According to ωB97M-V//ωB97X-D3(BJ), the gas-phase dissociative electron attachment e⁻ + S(NEt2)2 → S(NEt2) + NEt2⁻ (remark: not checked against measurements) has a thermodynamic threshold energy at 0 K of 1.33 eV.
At the DFT (r2SCAN) level, an extra Ru atom in amorphous CaMgSi2O6 (charge -1, Fermi level at mid-gap, mean over cells' lowest sites) (remark: not checked against measurements; a learned potential made the glass) shows an incorporation energy with respect to bulk Ru of 4.75 eV and a solution energy with a gas-phase Ru atom as reference of -1.52 eV.
At the PBEsol on r2SCAN geometries level, interstitially incorporated Ir in amorphous Al2SiO5 (midgap Fermi level) (remark: not checked against measurements; a learned potential made the glass) shows a most stable charge state of 1 e.
At the RPBE//r2SCAN+rVV10 level, the reaction Ge-H* + ZrCl4 → Ge-Cl* + ZrHCl3 (ligand's swap with surface hydrogen) on Ge(100)-(2×1), with one H on each dimer atom (1.28 nm² cell) (remark: not checked against measurements) shows an adsorption energy before reaction (negative if bound) of 0.51 eV, a reaction energy with both reactants and products at infinite separation of 1.31 eV, an energy of the adsorbed products relative to the separated reactants, before desorption of 1.42 eV and a product desorption energy of -0.11 eV.
According to hybrid DFT (HSE06), a complex of a Si substitutional on B and a Si substitutional on B in h-BN (at the measured lattice, charge +1, spin 1/2, about C1 symmetry, nucleus: N with 3 B at 1.45 Å, 3.07 Å from the atom with the most spin) has a ¹⁴N principal hyperfine coupling constant (smallest in magnitude) of 9.75 MHz, a ¹⁴N principal hyperfine coupling constant (middle by magnitude) of 9.79 MHz, an A(¹⁴N) principal value (largest in magnitude) of 19.1 MHz and a core-polarization correction to the ¹⁴N Fermi-contact hyperfine coupling of -2.70 MHz.
At the HSE06-D3(BJ)//r2SCAN+rVV10 with a ωB97M-V cluster correction level, the etch step (*NH)SiF(CH3)2 + H2O(g) → *NH2 + SiF(CH3)2(OH)(g) (H2O breaking the last Si-N back bond) on low-cristobalite SiO2(101) carrying 4.9 single silanol (≡Si–OH) sites per nm² (cell area 1.63 nm²) (remark: not checked against measurements) shows a reactant adsorption energy (negative if bound) of -0.52 eV, an E_rxn (non-interacting products minus non-interacting reactants) of 0.01 eV, a reaction energy before product desorption (relative to isolated reactants) of -0.64 eV and a desorption energy of the gas-phase product of 0.65 eV.
At the hybrid DFT (HSE06) level, a complex of a Zr substitutional on Al and a missing N atom in AlN (charge 0, spin 1, about Cs symmetry, nucleus: Al with 4 N at 1.88 to 1.90 Å, 3.31 Å from the atom with the most spin, mean of 2 alike) shows a spin density integrated over the atom's Voronoi cell of 0.003 electrons, an atomic s spin population ρ_s (PAW sphere) of 0.001 electrons and a p contribution to the site's PAW-sphere spin magnetisation of 0.001 electrons.
According to RPBE, one adsorbed tin atom at a step with a triangular microfacet (B type) on the (0001) surface of ruthenium has an energy at the lower step edge relative to the terrace of -0.562 eV.
According to r2SCAN+rVV10 on rev-vdW-DF2 geometries, an ordered monolayer of the thiol C6H6S (R-SH → RS* + H*, R = phenyl, H* on a surface anion) on clean alpha-Al2O3 (1-102) (grafting density 2.74 molecules/nm², 2 per simulation cell) (remark: not checked against measurements) has a SAM formation energy per molecule vs the unfunctionalized surface and gas-phase precursor (negative if exothermic) of -2.00 eV.
According to DFT (PBEsol), a Ru monomer at a close-packed step on Nb(110) (remark: the same calculation in r2SCAN+rVV10 missed its lab check on metal adatoms; one such structure, met by chance) has an adsorption energy vs. the gas-phase atom in the incorporated or restructured geometry of -8.067 eV.
At the transition-state theory on HSE06-D3(BJ)//r2SCAN+rVV10 level, the reaction Al(CH3)3(g) → Al(CH3)2* + CH3* (dissociative adsorption) at the two atoms of one dimer (bare As and bare As) on bare InAs(001)-β2(2×4) (for a top dimer in a 2.96 nm² periodic cell) (remark: r2SCAN+rVV10 missed its lab check on barriers) shows a log10 of the reaction rate per free site in s⁻¹ from the gas at 1 Torr and 400 °C of -2.9, a log10 of the reaction rate per free site in s⁻¹ from the gas at 1 Torr and 550 °C of -2.3, a log10 of the reaction rate per free site in s⁻¹ from the gas at 1 Torr and 700 °C of -1.8, a log10(k/s⁻¹) from the adsorbed state at 400 °C of 1.8, a log10(k/s⁻¹) from the adsorbed state at 550 °C of 3.8 and a log10(k/s⁻¹) from the adsorbed state at 700 °C of 5.3.
According to r2SCAN+rVV10, a w-Al0.67Sc0.33N(0001) capacitor (Mo(110) electrodes, shorted, V = 0) (8 cation planes thick, ordered alloy with zigzag chains of the rarer cation, bcc Mo strained to fit the film, abrupt single-domain model, with Ta in place of the metal of the electrode's first plane at its top interface, polarized toward the top interface) (remark: not checked against measurements) has a ΔΦ_Bn at the top interface vs. the unmodified interface of 0.05 eV.
At the hybrid DFT (HSE06) level, wurtzite GaN with Mg on 12.5% of the cation sites and Sn on 12.5% of the cation sites (stress-free, one quasi-random Ga36Mg6Sn6N48 cell, single domain) (remark: not checked against measurements) shows a piezoelectric stress coefficient e33 of 1.00 C/m², a piezoelectric stress coefficient e31 of -0.47 C/m², a piezoelectric stress coefficient e15 of -0.32 C/m² and an effective thin-film piezoelectric coefficient e31,f of -0.76 C/m².
According to rev-vdW-DF2, interstitial H in the Rh(100) subsurface (most favorable subsurface site in the top 2.15 Å for the most weakly adsorbed atom at a coverage of 15.5 H atoms per nm² (9 per supercell), the rest left on the surface) has a maximum host displacement Δr_max due to all H atoms in the cell of 0.12 Å and a host deformation energy E_def (per cell, all H atoms combined) of 0.18 eV.
At the DFT (r2SCAN) level, an In atom (bonded to 5 O; 3.71 Å from the defect) at interstitial H (charge -1; as H on metal; nearest metals Zn at 1.6 Å, In at 1.9 Å, Ga at 2.8 Å, In at 2.9 Å and Ga at 3.0 Å) in amorphous In-Ga-Zn oxide (In:Ga:Zn = 4:1:1) (remark: such values missed their lab check, which had only other elements; a learned potential made the glass; usually not the lowest form at this charge; includes a lasting rearrangement of the glass) shows a C_Q (e²qQ/h) of ¹¹⁵In of -260 MHz and an asymmetry parameter of the nuclear quadrupole interaction of 0.83.
At the rev-vdW-DF2//r2SCAN+rVV10 level, a neutral N atom on Ge's site in Cl-covered Ge(110) (1.36 nm² cell) (remark: r2SCAN+rVV10 missed its lab check; includes a rearrangement of the surface; includes the strain of a crowded layer; other bonds change too; the dopant has lost some of that site's bonds) shows a surface segregation energy from the 6th atomic layer, negative if favorable of -0.72 eV.
According to rev-vdW-DF2//r2SCAN+rVV10, the etch step (*Si)3CH + CF3(g) → (*Si)3C• + CHF3(g) (CF3• taking H) on hydrogen-terminated 4H-SiC(000-1) with one C-H bond per top-layer C atom (cell area 0.98 nm²) (remark: not checked against measurements; on the hexagonally stacked one of this polytype's two terraces) has a reactant adsorption energy (negative if bound) of -0.18 eV, an E_rxn (non-interacting products minus non-interacting reactants) of -0.27 eV, a reaction energy before product desorption (relative to isolated reactants) of -0.58 eV and a desorption energy of the gas-phase product of 0.31 eV.
According to r2SCAN molecular dynamics, one impact of a neutral 25 eV Br atom on Si(100)-(2×1):Br with one Br per dimer Si atom (impinging normally, impact parameters 0.93 Å (Br, 2.1 Å above the top) and 0.70 Å (Si, at the top), slab 0 K, depth below the host's uppermost atom, negative if above) (remark: one trajectory, not a mean) has a distance from the impinging particle to its closest neighbor after 45.9 fs of simulation time of 1.99 Å, a distance from the impinging particle to its closest neighbor after 58.8 fs of simulation time of 2.86 Å, a distance from the impinging particle to its closest neighbor after 124.1 fs of simulation time of 2.08 Å, a distance from the impinging particle to its closest neighbor after 268.8 fs of simulation time of 2.80 Å, a distance from the impinging particle to its closest neighbor after 367.8 fs of simulation time of 3.88 Å and a distance from the impinging particle to its closest neighbor after 535.8 fs of simulation time of 4.21 Å.
According to hybrid DFT (HSE06), a complex of a Ca substitutional on Ga and a H interstitial in GaN (charge state +1, total spin 1/2, approximate point group C1) has a spin population summed over all Ca atoms of 0.04 electrons, a spin population summed over all Ga atoms of -0.02 electrons, a spin population summed over all H atoms of 0.00 electrons and a spin population summed over all N atoms of 0.98 electrons.
According to HSE06 on r2SCAN geometries, AlSb in F-43m, no. 216 (stretched along [110], otherwise unconstrained) (remark: the same calculation in r2SCAN missed its lab check; a rough estimate, from a coarse k-mesh) has an ideal strength in tension, estimated at the strain where the r2SCAN stress peaks of 11.3 GPa.
At the optB88-vdW//rev-vdW-DF2 level, AlH(CH3) on NiAl(110) with mixed Al/Ni termination and a dmap precoverage of 2.4 per nm² (1.64 nm² cell, dmap: 1-dimethylamino-2-propoxide) (remark: the same calculation in rev-vdW-DF2 missed its lab check on clean surfaces; the layer has a lower arrangement that the search missed) shows an E_form (ref. Al(s), CH4(g)) of -1.23 eV.
At the optB88-vdW//rev-vdW-DF2 level, CNH2 on Al-terminated Ni2Al3(10-11) (remark: the same calculation in rev-vdW-DF2 missed its lab check) shows an energy of formation from CH4(g), NH3(g) and H2(g) of 0.93 eV.
According to HSE06 on r2SCAN+rVV10 geometries, ZrO2 (polar orthorhombic Pca2₁) doped with Be on 3.12% of the cation sublattice and charge-balanced by vacancies on 1.56% of O sites (polar-phase (001) in-plane lattice, ε_∥ = -2%, this phase in its lowest-energy epitaxial orientation, single quasirandom Zr31BeO63 supercell) (remark: not checked against measurements) has an E_HOMO − E_HOMO(polar Pca2_1 film), anion-aligned of 0.07 eV and a CBO with respect to the polar Pca21 film, aligned at the anions of -0.08 eV.
At the DFT (r2SCAN) level, an O atom (bonded to 2 Ga and 1 Zn at 1.84 to 2.00 Å) in amorphous In-Ga-Zn oxide (In:Ga:Zn = 3:2:1) (defect-free, quenched sample 8) (remark: such values missed their lab check; a learned potential made the glass) shows a ¹⁷O NMR quadrupolar coupling parameter C_Q of 5.73 MHz and an asymmetry parameter of the nuclear quadrupole interaction of 0.27.